Simulation summary

## baddeleyite (ZrO₂), hafnium incorporated on the zirconium sublattice paired with silicon incorporated on the zirconium sublattice, charge -1, spin 1/2, about C1 symmetry, nucleus: O with 3 Zr at 2.08 to 2.18 Å, 2.69 Å from the atom with the most spin
hybrid DFT (HSE06) results
oxygen-17 hyperfine interaction tensor eigenvalue closest to zero: -21.5 MHz
¹⁷O A-tensor eigenvalue of intermediate magnitude: -21.6 MHz
oxygen-17 hyperfine interaction tensor eigenvalue farthest from zero: -32.1 MHz
core spin-polarisation contribution to A_iso(¹⁷O): 2.21 MHz

## α-Al₂O₃ in R-3c, No. 167, carbon incorporated on the aluminum sublattice paired with calcium incorporated on the aluminum sublattice, charge +1, spin 1/2, about C1 symmetry, nucleus: O with 4 Al at 1.87 to 2.04 Å, 2.74 Å from the atom with the most spin
hybrid DFT (HSE06) results
remark: a lower, rearranged state exists
oxygen-17 hyperfine interaction tensor eigenvalue closest to zero: -0.44 MHz
¹⁷O A-tensor eigenvalue of intermediate magnitude: -0.51 MHz
oxygen-17 hyperfine interaction tensor eigenvalue farthest from zero: -16.9 MHz
core spin-polarisation contribution to A_iso(¹⁷O): 4.36 MHz

## α-quartz GeO₂ in P3₁21, No. 152, hafnium incorporated on the germanium sublattice paired with hafnium incorporated on the germanium sublattice, charge +1, spin 1/2, about C1 symmetry, nucleus: O with 1 Ge at 1.74 Å and 1 Hf at 1.94 Å, 2.54 Å from the atom with the most spin
hybrid DFT (HSE06) results
remark: a lower, rearranged state exists
oxygen-17 hyperfine interaction tensor eigenvalue closest to zero: -4.46 MHz
¹⁷O A-tensor eigenvalue of intermediate magnitude: -4.73 MHz
oxygen-17 hyperfine interaction tensor eigenvalue farthest from zero: -55.3 MHz
core spin-polarisation contribution to A_iso(¹⁷O): 14.2 MHz

## ZrHfO₄ in Pc, No. 7, tungsten incorporated on the hafnium sublattice paired with a hafnium-site vacancy, polar orthorhombic phase, Hf and Zr in alternate (001) planes, charge -1, spin 1/2, about C1 symmetry, nucleus: O with 2 Zr at 2.15 to 2.28 Å, 2 Hf at 2.17 to 2.25 Å and 1 O at 2.23 Å, 2.23 Å from the atom with the most spin
hybrid DFT (HSE06) results
remark: this charge is never the stable one
oxygen-17 hyperfine interaction tensor eigenvalue closest to zero: -21.1 MHz
¹⁷O A-tensor eigenvalue of intermediate magnitude: -21.3 MHz
oxygen-17 hyperfine interaction tensor eigenvalue farthest from zero: -98.3 MHz
core spin-polarisation contribution to A_iso(¹⁷O): 21.5 MHz

## α-quartz SiO₂, carbon incorporated on the oxygen sublattice paired with zirconium incorporated on the silicon sublattice, charge +1, spin 1/2, about C1 symmetry, nucleus: O with 2 Si at 1.60 to 1.61 Å, 3.12 Å from the atom with the most spin
hybrid DFT (HSE06) results
remark: a lower, rearranged state exists
oxygen-17 hyperfine interaction tensor eigenvalue closest to zero: -3.51 MHz
¹⁷O A-tensor eigenvalue of intermediate magnitude: -3.53 MHz
oxygen-17 hyperfine interaction tensor eigenvalue farthest from zero: -6.71 MHz
core spin-polarisation contribution to A_iso(¹⁷O): 0.56 MHz

## rock salt MgO, gallium incorporated on the magnesium sublattice paired with scandium incorporated on the magnesium sublattice, charge -1, spin 1/2, about C2v symmetry, nucleus: O with 5 Mg at 1.96 to 2.15 Å, 3.64 Å from the atom with the most spin, mean of 2 alike
hybrid DFT (HSE06) results
oxygen-17 hyperfine interaction tensor eigenvalue closest to zero: -18.5 MHz
¹⁷O A-tensor eigenvalue of intermediate magnitude: -19.3 MHz
oxygen-17 hyperfine interaction tensor eigenvalue farthest from zero: -27.2 MHz
core spin-polarisation contribution to A_iso(¹⁷O): 1.46 MHz

## wurtzite ZnO, silver incorporated on the zinc sublattice paired with a zinc-site vacancy, charge +1, spin 1, about C1 symmetry, nucleus: O with 1 Ag at 1.89 Å and 2 Zn at 1.92 to 1.93 Å, 3.67 Å from the atom with the most spin
hybrid DFT (HSE06) results
remark: the ground state is unsure
oxygen-17 hyperfine interaction tensor eigenvalue closest to zero: -1.40 MHz
¹⁷O A-tensor eigenvalue of intermediate magnitude: -10.7 MHz
oxygen-17 hyperfine interaction tensor eigenvalue farthest from zero: 13.4 MHz
core spin-polarisation contribution to A_iso(¹⁷O): -0.89 MHz

## zircon (ZrSiO₄), aluminum incorporated on the silicon sublattice paired with a hydrogen interstitial defect, charge +1, spin 1/2, about C1 symmetry, nucleus: O with 1 Si at 1.63 Å and 2 Zr at 2.13 to 2.34 Å, 2.68 Å from the atom with the most spin
hybrid DFT (HSE06) results
oxygen-17 hyperfine interaction tensor eigenvalue closest to zero: 0.40 MHz
¹⁷O A-tensor eigenvalue of intermediate magnitude: 0.61 MHz
oxygen-17 hyperfine interaction tensor eigenvalue farthest from zero: -31.1 MHz
core spin-polarisation contribution to A_iso(¹⁷O): 8.61 MHz

## m-HfO₂, tin incorporated on the hafnium sublattice paired with a lithium interstitial defect, charge 0, spin 1/2, about C1 symmetry, nucleus: O with 3 Hf at 2.15 to 2.23 Å and 1 Sn at 2.17 Å, 2.17 Å from the atom with the most spin
hybrid DFT (HSE06) results
remark: this charge is never the stable one
oxygen-17 hyperfine interaction tensor eigenvalue closest to zero: -48.2 MHz
¹⁷O A-tensor eigenvalue of intermediate magnitude: -48.5 MHz
oxygen-17 hyperfine interaction tensor eigenvalue farthest from zero: -79.9 MHz
core spin-polarisation contribution to A_iso(¹⁷O): 7.85 MHz

## antiferrodistortive TiSrO₃, cobalt incorporated on the titanium sublattice, charge 0, spin 1/2, about C1 symmetry, nucleus: O with 1 Co at 1.82 Å, 1 Ti at 2.16 Å and 4 Sr at 2.67 to 2.74 Å, 1.82 Å from the atom with the most spin
hybrid DFT (HSE06) results
remark: some of the distortion may be the host's own
oxygen-17 hyperfine interaction tensor eigenvalue closest to zero: 0.20 MHz
¹⁷O A-tensor eigenvalue of intermediate magnitude: 19.4 MHz
oxygen-17 hyperfine interaction tensor eigenvalue farthest from zero: -40.6 MHz
core spin-polarisation contribution to A_iso(¹⁷O): 4.89 MHz

## cubic Y₂O₃, zirconium incorporated on the yttrium sublattice paired with an oxygen self-interstitial, charge 0, spin 1/2, on the Y site with 6 O at a mean 2.28 Å, about C1 symmetry, nucleus: O with 1 Zr at 2.12 Å, 1 O at 2.17 Å and 3 Y at 2.30 to 2.52 Å, part of the defect and with the most spin
hybrid DFT (HSE06) results
remark: this charge is never the stable one
oxygen-17 hyperfine interaction tensor eigenvalue closest to zero: 41.0 MHz
¹⁷O A-tensor eigenvalue of intermediate magnitude: 41.8 MHz
oxygen-17 hyperfine interaction tensor eigenvalue farthest from zero: -244 MHz
core spin-polarisation contribution to A_iso(¹⁷O): 81.8 MHz

## hexagonal La2O3 in P-3m1, Y on La's site next to a vacancy of O, charge +1, spin 1/2, on the O site with 6 La at a mean 2.73 Å, about Cs symmetry, nucleus: O with 1 Y at 2.26 Å and 3 La at 2.37 to 2.50 Å, 3.65 Å from the atom with the most spin, mean of 2 alike
hybrid DFT (HSE06) results
oxygen-17 hyperfine interaction tensor eigenvalue closest to zero: -4.02 MHz
¹⁷O A-tensor eigenvalue of intermediate magnitude: -4.06 MHz
oxygen-17 hyperfine interaction tensor eigenvalue farthest from zero: -8.96 MHz
core spin-polarisation contribution to A_iso(¹⁷O): 1.03 MHz

## monoclinic Ga₂O₃, magnesium incorporated on the gallium sublattice paired with silicon incorporated on the gallium sublattice, charge +1, spin 1/2, on the Ga site with 4 O at a mean 1.84 Å and the Ga site with 6 O at a mean 2.00 Å, about C1 symmetry, nucleus: O with 2 Ga at 1.92 to 2.09 Å and 1 Mg at 2.14 Å, with the most spin
hybrid DFT (HSE06) results
oxygen-17 hyperfine interaction tensor eigenvalue closest to zero: 76.7 MHz
¹⁷O A-tensor eigenvalue of intermediate magnitude: 79.1 MHz
oxygen-17 hyperfine interaction tensor eigenvalue farthest from zero: -311 MHz
core spin-polarisation contribution to A_iso(¹⁷O): 110 MHz

## HfSiO4 in I41/amd, F on O's site next to La on Hf's site, charge -1, spin 1/2, about Cs symmetry, nucleus: O with 1 Si at 1.65 Å and 2 Hf at 2.08 to 2.27 Å, 1.65 Å from the atom with the most spin, mean of 2 alike
hybrid DFT (HSE06) results
remark: this charge is never the stable one
oxygen-17 hyperfine interaction tensor eigenvalue closest to zero: -48.8 MHz
¹⁷O A-tensor eigenvalue of intermediate magnitude: -49.2 MHz
oxygen-17 hyperfine interaction tensor eigenvalue farthest from zero: -73.9 MHz
core spin-polarisation contribution to A_iso(¹⁷O): 5.66 MHz

## InGaZnO4 in P2/m, W on In's site, Ga and Zn ordered in rows, charge +2, spin 1/2, on the In site with 6 O at a mean 2.19 Å, about Ci symmetry, nucleus: O with 1 W at 2.01 Å, 1 Zn at 2.06 Å and 2 In at 2.22 to 2.24 Å, 2.01 Å from the atom with the most spin, mean of 2 alike
hybrid DFT (HSE06) results
remark: sensitive to the k-mesh
oxygen-17 hyperfine interaction tensor eigenvalue closest to zero: 1.18 MHz
¹⁷O A-tensor eigenvalue of intermediate magnitude: 1.68 MHz
oxygen-17 hyperfine interaction tensor eigenvalue farthest from zero: -13.9 MHz
core spin-polarisation contribution to A_iso(¹⁷O): 2.08 MHz

## anatase TiO₂, chromium incorporated on the titanium sublattice, charge +2, spin 1, about Cs symmetry, nucleus: O with 3 Ti at 1.92 to 1.99 Å, 4.35 Å from the atom with the most spin, mean of 2 alike
hybrid DFT (HSE06) results
remark: a lower, rearranged state exists; the ground state is unsure
oxygen-17 hyperfine interaction tensor eigenvalue closest to zero: -0.72 MHz
¹⁷O A-tensor eigenvalue of intermediate magnitude: -0.79 MHz
oxygen-17 hyperfine interaction tensor eigenvalue farthest from zero: -8.27 MHz
core spin-polarisation contribution to A_iso(¹⁷O): 1.99 MHz